{"compound": "Nb3SnPb2O9", "space_group": "#65", "method": "PBEsol+DMFT", "maximum long-time d-shell magnetic moment in the paramagnetic phase [μB]": 0.200, "largest equal-time local magnetic moment of any d shell [μB]": 1.486, "m*/m_band": 1.181}
{"compound": "MoNb", "space_group": "#221", "method": "DFT-r2SCAN", "volume per atom [Å3/atom]": 16.7}